First-principles data

initially bare W(110), after adsorbing 1.2 S per nm², reaction S(g) → S(surface), 0.85 nm² cell
functional: RPBE//r2SCAN+rVV10
remark: r2SCAN+rVV10 missed its lab check
average ΔE of reaction over the coverage range from zero to the present coverage: -5.69 eV

the aqueous cleavage of the Ge-H bond of GeH2(SiH3)-H (a cluster model of SiGe) by HF with H3O⁺, 3 further explicit waters, etchant at 1 mol/L, its parts already together, direct path with no adduct
functional: r2SCAN-D4/SMD//B3LYP-D4
remark: this method missed its lab check; the change with temperature is unreliable; ωB97M-V's barriers for Ge and SiGe are far above those from measured etch rates
log10 k (Eyring, per bond, k in s⁻¹, 80 °C, 1 M preassociated etchant): -6.5

migration of the F atom deeper into NiAl at its Al-terminated (100) surface, adsorbed fluorine at 10.6 atoms per nm² (7 per cell), only the most loosely bound atom leaving the adlayer, from its most favorable surface site to its most favorable site at most 2.15 Å below the surface
functional: BEEF-vdW on rescaled rev-vdW-DF2 geometries
remark: not checked against measurements; metastable, as a structure with a displaced host atom lies lower; a lower minimum on the outer side makes the barrier from there higher; the saddle leads to a state with a displaced host atom
overall activation energy (no ZPE): 1.94 eV

α-cristobalite SiO2(101) slab with 4.9 single Si–OH groups per square nanometer of surface, reaction O-H* + Si3H8 → O-SiH2(SiH3)* + SiH4 (first ligand exchange), computational cell spanning 1.63 nm^2
functional: HSE06-D3(BJ)//r2SCAN+rVV10
theoretical energy gap of the unreacted thin slab including surface states: 7.75 eV
E_HOMO (slab, vs. vacuum, before reaction): -9.19 eV
slab LUMO energy relative to vacuum before the reaction step: -1.44 eV
theoretical energy gap of the thin slab including surface states at the reaction's saddle point: 4.61 eV
theoretical thin-slab band gap including surface states after the reaction and removal of any gaseous product: 6.47 eV
vacuum-referenced highest occupied level of the reacted slab once any volatile product has desorbed: -7.78 eV

monoclinic O2Zr, complex formed by Ta substituting for Zr and Sc substituting for Zr (Ta_Zr–Sc_Zr), charge -1, spin 1/2, about C1 symmetry, nucleus: Sc with 7 O at 2.07 to 2.36 Å, part of the defect, 3.27 Å from the atom with the most spin
functional: r2SCAN on HSE06 geometries
remark: not checked against measurements
⁴⁵Sc quadrupolar coupling constant CQ: -9.80 MHz

amorphous SiBCN with 8% H (modelled as Si28B24N54C8H10), reaction B-N + HBr → B-Br + H-N of one molecule with one B-N bond, at one 1.44 Å bond picked as typical, with the attacked B bonded to 2 N and 1 C, and the leaving N to 2 B and 1 Si at angles of 98° and 129° to the bond, with the molecule beside it, before it reacts
functional: r2SCAN+rVV10
remark: the glass is a bond-switching model
distance of the departing nitrogen atom from the attacked boron atom: 1.50 Å
interatomic distance from the attacked B center to the Br of the reacting molecule: 2.16 Å
r(Br_mol···H_transferred): 1.48 Å
d(N_leaving–H_transferred): 2.32 Å

In–As bond cleavage in In(OH)2(H2O)-AsH2 (a cluster model of InAs) by HF in aqueous solution, 1 extra explicit water, etchant concentration 1 mol dm⁻³, route on which the metal binds the new group first
functional: r2SCAN-D4/SMD//B3LYP-D4
remark: this method missed its lab check; includes the metal's uptake of water; the metal may hold too few waters
ΔG of the product complex vs. separated reactants (25 °C): 22.2 kJ mol⁻¹

atomic Si adsorbed on Rh(100)
functional: optB88-vdW//rev-vdW-DF2
remark: the same calculation in rev-vdW-DF2 missed its lab check
ΔE_form (ref. SiH4(g) and H2(g)): -2.12 eV

zinc-blende GaAs (F-43m), Ag on Ga's site, charge -1, spin 1/2, about C1 symmetry, nucleus: As with 3 Ga at 2.40 to 2.43 Å and 1 Ag at 2.51 Å, 4.09 Å from the atom with the most spin
functional: PBEsol on HSE06 geometries
remark: sensitive to the k-mesh
⁷⁵As NQCC: -73.8 MHz
Voronoi spin population of the atom: 0.048 electrons

HfO2 (Pca2_1, No. 29), O self-interstitial (O_i), total magnetic moment 0 μB for q = +2 and 1 μB for q = +1, metastable configuration at q = +2
functional: HISS + one-dimensional multiphonon theory with HSE06 coupling
remark: a lower electronic state was found; one charge is never the lowest (negative U); one vibration describes it poorly; from an extrapolated curve; other routes probably dominate; such values missed their lab check badly, and real capture can be far faster
direct MPE electron capture cross section at 300 K (initial charge +2): 1.3e-14 cm²

H2* + Cl* → HCl* + H* on Mo5Si3 (110), Si-terminated surface
functional: harmonic transition-state theory on rev-vdW-DF2
remark: this method missed its lab check on barriers
lg(kf/s⁻¹) at 200 °C, site-normalised, unit coverages: -4.2
lg(kf/s⁻¹) at 300 °C, site-normalised, unit coverages: -1.9
lg(kf/s⁻¹) at 400 °C, site-normalised, unit coverages: -0.2
log10 of the reverse rate constant in s⁻¹ at 300 °C, per site at unit coverages: 7.7

wurtzite Al0.67Sc0.33N with 16.7% Y on the cation sublattice, (0001) film, in-plane biaxial strain -2%, a single quasi-random Al24Sc16Y8N48 configuration, best (lowest) unconstrained path found for reversing P in 48 f.u.
functional: HSE06 on r2SCAN+rVV10 geometries
theoretical band gap (at the transition state): 3.83 eV

substitutional W on the Ta site 3.7 Å below the N-terminated ε-TaN(10-11) surface
functional: rev-vdW-DF2
remark: this method missed its lab check on pure metals
substitutional formation energy E_form (W supplied by solid tungsten, Ta removed to solid tantalum): 2.19 eV

Si on Ga's site with added H near the interface of Si3N4 on the polar faces of GaN, 5.9 Å deep in GaN, interface 1, Ga-face (0001) GaN/Si3N4
functional: TASK
remark: one site in one model; shallow levels aren't counted; the passivant doesn't stay bonded at the defect
equilibrium charge state with EF = E_VBM of GaN: 2 e
stable defect charge state at EF = EC of GaN: 0.00 e

α-Al2O3 (R-3c), interstitial Mo, net spin 3 μB at charge +3 and 2 μB at charge +2
functional: HISS
remark: the same atoms are lower as another defect; such values missed their lab check
Eem for electron capture at q = +3 (vertical, if radiative): 4.39 eV
vertical photoionisation energy for electron release from charge state +2: 7.30 eV
Eem for hole capture at q = +2 (vertical, if radiative): 2.15 eV
vertical photoionization energy for hole emission from charge state +3: 5.05 eV

amorphous gallium-zinc oxide (2:1 Ga:Zn), Ga atom (neighbours O at 1.85, 1.91, 1.96 and 2.14 Å; nearest metal Ga at 2.79 Å; 1.73 Å from the defect) with the most spin in its sphere at an O vacancy (charge +1; the missing O was bonded to 2 Ga and 1 Zn; nearest metals Ga at 1.7 Å, Zn at 2.3 Å, Ga at 3.1 Å, Ga at 3.3 Å and Ga at 3.4 Å)
functional: r²SCAN
remark: not checked against measurements; a learned potential made the glass; it may ionize in a larger cell; this method's Ga and In couplings were 30 to 70% too small in two measured radicals; the isotropic part lacks core polarization; this form is never the stable one in HSE06
⁶⁹Ga Fermi-contact hyperfine constant: 2853 MHz
smallest-magnitude ⁶⁹Ga A-tensor principal value: 2794 MHz
principal ⁶⁹Ga hyperfine coupling constant of intermediate magnitude: 2795 MHz
⁶⁹Ga HFC tensor principal value of greatest magnitude: 2971 MHz

ScAl7N8 (Cm), Ir on Al's site, an ordered alloy, on the 2a site with 4 N neighbours at a mean 1.91 Å, in the growth that favours it most, with chemical potentials relative to the elements of 0 eV for Ir and -2.23 eV for Al
functional: r2SCAN with HSE06 band edges
remark: the host itself is unstable; the chemical potentials are unsure; not checked against measurements
formation energy in the +2 charge state with the Fermi level at the valence band maximum: 0.73 eV
formation energy in the +1 charge state with the Fermi level at the valence band maximum: 2.35 eV
formation energy in the 0 charge state with the Fermi level at the valence band maximum: 4.82 eV
formation energy in the -1 charge state with the Fermi level at the valence band maximum: 8.11 eV
formation energy in the -2 charge state with the Fermi level at the valence band maximum: 12.02 eV
formation energy for EF in the middle of the band gap: 4.82 eV

polar orthorhombic (Pca21) Hf0.5Zr0.5O2, clamped to the polar phase's (011) plane at -2% biaxial strain, in its own lowest orientation, one quasi-random Hf16Zr16O64 cell
functional: r²SCAN
remark: not checked against measurements
shortest pseudocubic lattice parameter: 5.056 Å
intermediate edge length of the pseudocubic cell: 5.068 Å
longest pseudocubic lattice parameter: 5.161 Å

SiO2 on (001)-oriented Si, Si atom (bonded to 3 Si at 2.34 to 2.39 Å; 0.0 Å from the defect's centre; 0.8 Å into the Si from the interface) at a Si dangling bond (backed by three Si, a centre of the Pb family) (charge -1; 0.8 Å into the Si from the interface) in a stack
functional: HSE06 ΔSCF
remark: atoms' shifts narrowly missed their lab check; one small model of the interface; the frozen core made Si's shifts 12% too large in test molecules
Si 2p binding energy shift with respect to the same atom without the defect: -1.64 eV

ClF3 on hydroxylated bixbyite In2O3(111) with 3.4 bridging OH per nm², coverage 0.56 per nm², reacted: split into OFCl (with O from the surface, unbound) and 2 × F (on In), 2 Cl-F bonds opened
functional: HSE06-D3//r2SCAN+rVV10
remark: not checked against measurements; other products may be lower
ΔE_ads, reactive, from the gas phase (exothermic < 0): -3.07 eV

amorphous In-Ga oxide (In:Ga = 1:5), Ga atom (bonded to 4 O; 3.39 Å from the defect) at an O vacancy holding one H (charge +1; as H on metal; the missing O was bonded to 1 In and 2 Ga; nearest metals Ga at 2.0 Å, In at 2.1 Å, Ga at 3.0 Å, Ga at 3.1 Å and Ga at 3.6 Å)
functional: HSE06 on r2SCAN geometries
remark: such values missed their lab check; a learned potential made the glass
⁷¹Ga C_Q: 22.9 MHz

alpha-GaN, complex formed by Li substituting for Ga and In substituting for Ga (Li_Ga–In_Ga), charge -2, Cs symmetry, local vibrational mode: the 4th highest of 9, in a phonon gap
functional: r²SCAN
mode kinetic energy fraction on the defect Li: 0.50
mode kinetic energy fraction on N at 2.03 Å from the defect's Li: 0.18
mode kinetic energy fraction on N at 2.02 Å from the defect's Li: 0.10
squared amplitude of the normalized mass-weighted eigenvector on a N atom close to the defect: 0.07
vibration angle of the defect's Li atom with respect to the c-axis: 27 degrees

individual Fe adatom on the (2×1) reconstruction of Si(100) with all dimer atoms singly H-terminated
functional: r2SCAN+rVV10
remark: this method missed its lab check on metal adatoms; one such structure, met by chance
adsorption energy from the free atom, once it has entered or rearranged the surface: -3.214 eV

Mg,Mo-codoped polar orthorhombic ZrO2 (Pca2₁) with 6.25% Mg and 6.25% Mo on the cation sites, relaxed lattice parameters and positions (zero stress), one Zr28Mg2Mo2O64 SQS, no configurational averaging
functional: PBEsol
remark: not checked against measurements
orientationally averaged ε∞: 5.68

the reaction Si3H8* → SiH3SiH2SiH2* + H* on Si-terminated NiSi2(111) precovered with 15.6 Ni per nm², 1.15 nm² cell
functional: harmonic transition-state theory on RPBE//rev-vdW-DF2
remark: an adsorbate has partly split; it may split as it lands
base-10 logarithm of the forward reaction rate constant in s⁻¹ at 200 °C: 11.2
base-10 logarithm of the forward reaction rate constant in s⁻¹ at 300 °C: 11.6
base-10 logarithm of the forward reaction rate constant in s⁻¹ at 400 °C: 11.9

bare RuO2(110), etch step CF4(g) → CF3 (on 1 Ru) + F (on 1 Ru), where the CF3 is held only through its F, with no bond from its C to the surface (CF4 breaking its C-F bond), 1.18 nm² cell
functional: transition-state theory on r2SCAN+rVV10
remark: not checked against measurements; r2SCAN+rVV10's magnetism here may be an artefact
common logarithm of the reaction frequency per free site in s⁻¹ at 25 °C, gas supplied at 1 Torr: -15.3
common logarithm of the reaction frequency per free site in s⁻¹ at 250 °C, gas supplied at 1 Torr: -7.6
common logarithm of the reaction frequency per free site in s⁻¹ at 600 °C, gas supplied at 1 Torr: -3.3
log10 of the rate constant (s⁻¹) from the adsorbed state at 25 °C: -12.8
log10 of the rate constant (s⁻¹) from the adsorbed state at 250 °C: -1.8
log10 of the rate constant (s⁻¹) from the adsorbed state at 600 °C: 4.1

bare Pd(111), surface Pd atom (bonded to H and 9 Pd, and to B of the adsorbate; 0.1 Å above the adsorbate-free surface's top heavy atom; one of 2 alike) beside reacted B2H6 (split into B2H5 (on Pd) and H (on Pd)), coverage 0.95 per nm²
functional: r2SCAN on r2SCAN+rVV10 geometries
remark: other products may be lower
ground-state q_Bader(Pd): 0.02 e
Bader charge on Pd in the core-hole state, including the charge of the hole: 0.19 e

wurtzite AlN co-doped with Li (8.33% of cation sites) and Ta (8.33% of cation sites), zero stress, one Al40Li4Ta4N48 SQS supercell, coherent switching path through the planar layered-hexagonal structure
functional: LDA
remark: not checked against measurements
energy barrier for polarization reversal: 49.8 meV per formula unit
relative energy of the reversed state (initial state = 0, dopants not redistributed): -8.4 meV per formula unit
ferroelectric polarization Ps along c, half of the total reversal 2P_s: 118.8 μC/cm2

SnF4(001), top Sn atom (originally bonded to 6 F) carrying 2 tfac (the surface has 2 F fewer; tfac = trifluoroacetylacetonate), in-plane supercell area: 1.65 nm2
functional: r2SCAN+rVV10
Bader net atomic charge (NAC) of Sn: 2.74 e
total ligand charge from Bader analysis: -1.14 e
outward movement of the Sn atom: 1.22 Å
bond length from the Sn atom to its nearest bonded surface atom: 2.19 Å
number of surface bonds retained by the Sn atom: 4

GaP, technetium substitutional on gallium, charge 0, atom: P with 1 Tc at 2.29 Å and 3 Ga at 2.38 Å, 2.3 Å from the defect
functional: HSE06 ΔSCF on r2SCAN geometries
remark: such values missed their lab check, which had only other elements; one k-point can split like atoms by about 0.3 eV
ΔBE(P 2p) vs. defect-free bulk: 0.00 eV

first intermediate in the aqueous cleavage of the Si-N bond of Si(NHSiH3)(NH2)2-NH2 (a cluster model of silicon nitride) by HF with HCl, 3 further explicit waters, etchant at 1 mol/L, its parts already together, associative path; at this point: adduct
functional: ωB97M-V/SMD//B3LYP-D4
Wiberg bond index (WBI) for the Si-N bond to the departing group: 0.48
q_IAO(central Si): 1.73 e
intrinsic atomic orbital (IAO) charge of the departing nitrogen: -0.77 e
WBI of the newly formed Si–O bond: 0.42

molybdenite (MoS2) (P6_3/mmc, No. 194), complex formed by P substituting for S and Nb substituting for Mo (P_S–Nb_Mo), 2H polytype, at the measured lattice, charge 0, atom: P with 2 Mo at 2.40 Å and 1 Nb at 2.46 Å, part of the defect
functional: r²SCAN
P Bader charge q (ground state): -0.49 e